WC run on Co₄FeNi₃ (P-6m2) (remark: doubtful: it includes the strain energy of another functional's geometry) finished: excess enthalpy over a mechanical mixture of P-6m2 CoNi and P-6m2 CoFe = -39.62 meV/atom